When PuPtZn intermetallic (Imma) is calculated with DFT (PBE), the ΔHf is -0.59 eV per atom.